DFT results

GaAl4BAs6 (Cm, #8)
functional: DFT-LDA
m_h* (harmonic average over directions): 0.195 m_0

Ag2PbGeCl6 (R3, #146)
functional: r2SCAN+rVV10
remark: doubtful
m_h* (harmonic average over directions): 2.571 m_0